At the HSE06 level, EuGeTeO6 in P312 shows a computed band gap of 0.43 eV.

At the HSE06 level, nantokite (copper(I) chloride) shows a computed band gap of 2.41 eV. In experiments on it, the band gap is 3.35 eV (bulk).